Calculations on the gas-phase reaction TaO(OiPr)3 → TaO(OH)(OiPr)2 + propene with PBE0-D3(BJ) (remark: not checked against measurements) yield an enthalpy of reaction at 298 K of 80.4 kJ/mol and an entropy change of the reaction at 298 K and 1 bar of 193 J/(mol K).
Calculations on InMe3 adsorbed on Si(100)-(2×1), with one H on each dimer atom (coverage 0.85 per nm², intact) with CCSD(T)-corrected RPA+rSE//r²SCAN+rVV10 (remark: not checked against measurements; at best metastable, as a reacted form is lower in r2SCAN+rVV10) yield an adsorption energy E_ads (negative = exothermic) of -0.49 eV.
Calculations on the reaction N-H* + N-SiH2I* → (N)2SiH2* + HI (later ligand exchange; following N-H* + SiH2I2 → N-SiH2I* + HI; the grafted Si is bonded to one NH of the surface) on β-Si3N4(0001) surface with 6.0 NH2/nm² and 6.0 NH/nm² (1.50 nm² cell) with transition-state theory on ωB97M-V//r²SCAN+rVV10 with a CCSD(T) cluster correction (remark: r2SCAN+rVV10 missed its lab check on barriers; the products lie above the transition state) yield a log k (base 10, s⁻¹), 100 °C of 1.2, a log k (base 10, s⁻¹), 200 °C of 3.4, a log k (base 10, s⁻¹), 300 °C of 4.8 and a log k (base 10, s⁻¹), 400 °C of 5.8.
Calculations on a C atom (in C5H8O2; bonded to O and 2 C, and to C of the surface) of reacted acetylacetone (enol) (turned into C6H11O2 (with CH3 from the slab, on Si)) on SiO2(101) (α-cristobalite, OSiMe3: 2.4 nm⁻², OH: 2.4 nm⁻²) (coverage 0.61 per nm²) with r²SCAN ΔSCF on r²SCAN+rVV10 geometries (remark: its lab check passed, but had no case like this; one of several forms of this termination; other products may be lower) yield a C 1s binding energy (referenced to the vacuum level of the adsorbate-free surface, calibrated to one measured line) of 291.49 eV.
Calculations on Ca:ZrO2 in the antipolar Pbca phase, 3.12 cation% Ca, with compensating V_O on 1.56% of O sites (clamped to the polar phase's (111) plane at +3% biaxial strain, in its own lowest orientation, one quasi-random Zr31CaO63 cell) with r²SCAN+rVV10 yield an effective coordination number (ECN) of Ca of 6.2, a mean bond distance of Ca to its bonded neighbours of 2.361 Å, an effective coordination number (ECN) of Zr of 6.6, a mean bond distance of Zr to its bonded neighbours of 2.162 Å, an effective coordination number (ECN) of O of 3.4 and a mean bond distance of O to its bonded neighbours of 2.164 Å.
With B2GP-PLYP-D3(BJ)//ωB97X-D3(BJ), we obtain for the gas-phase ion-pair formation e⁻ + SiEtCl → SiEt⁺ + Cl⁻ + e⁻ (remark: not checked against measurements) a thermochemical reaction threshold ΔE(0 K) of 7.75 eV.
Calculations on O vacancy in amorphous Ga–Zn–O with a cation ratio Ga:Zn of 5:1 with r²SCAN + transition-state theory (remark: a learned potential made the glass; not checked against measurements) yield a sample-to-sample σ of the diffusion activation energy E_a(D), charge +2, temperature range 100–400 °C of 0.25 eV.
With ωB97M-V/SMD//B3LYP-D4 with no outer waters, we obtain for aqueous [GeF5(OH)]²⁻ (octahedral, singlet) an E_HOMO of -10.543 eV, an energy of the lowest unoccupied molecular orbital (which may be diffuse) of 0.937 eV, an implicit solvation energy of -882.4 kJ/mol and a dipole moment about the center of mass of 2.26 D.